Calculated properties

Q: What does PET-OMat-S (machine-learned potential) give for Sc2Al2BiSb (space group I4mm)?
A: The B_0 is 59 GPa.

Q: What does PET-OMat-S (machine-learned potential) give for Pb4CGe3 (space group P-4m2)?
A: The B_0 is 44 GPa.

Q: What does DFT-PBEsol give for calcium tin selenide (CaSnSe2) (space group R-3m)?
A: The B_0 is 53 GPa.

Q: What does PET-MAD-S 1.6 (machine-learned potential) give for Cd5S4Te (space group R3m)?
A: The B_0 is 55 GPa.

Task: estimate the DFT-PBEsol result for Al5P4Sb (space group I-4).
Answer: B_0 79 GPa

Task: estimate the DFT-PBEsol result for MnPd7 (space group Fm-3m) (remark: not the ground state).
Answer: B_0 192 GPa

Q: What does MACE-MPA-0 (machine-learned potential) give for intermetallic TaCoAl (space group Imma)?
A: The B_0 is 194 GPa.

Q: What does DFT-PBEsol give for intermetallic NbRhZn (space group I4mm)?
A: The B_0 is 189 GPa.